Computed values

[LAK on r2SCAN geometries] amorphous InGaZnO4 of low density (5.24 g/cm³), In atom (bonded to 5 O; 3.44 Å from the defect) at interstitial H (charge -1; as H on metal; nearest metals Ga at 1.6 Å, Zn at 1.7 Å, In at 3.3 Å, Ga at 3.4 Å and In at 3.4 Å) (remark: such values missed their lab check, which had only other elements; a learned potential made the glass; usually not the lowest form at this charge): C_Q(¹¹⁵In) = -283 MHz
[optB88-vdW//rev-vdW-DF2] Co(CH2CHCH)(CO)3(a) → Co(CO)3(a) + CH2CHCH(a) on the cobalt (0001) surface (remark: the same calculation in rev-vdW-DF2 missed its lab check; the saddle is mainly another motion than the bond's breaking): E_a from the adsorbed reactant = 0.22 eV